DFT results

- third transition state (TS3) in the mechanism by which H3PO4 breaks the Ga–P bond of Ga(OH)2(H2O)-PH2 (a cluster representing GaP) in water, 4 further explicit waters, etchant at 1 mol/L, a path on which the metal first binds the new group; at this point: Ga-P breaks: ωB97M-V/SMD//B3LYP-D4 Ga-P WBO (bond to leaving group) 0.23, IAO net charge q(Ga) of the central atom 1.30 e, IAO atomic charge on the departing P atom 0.13 e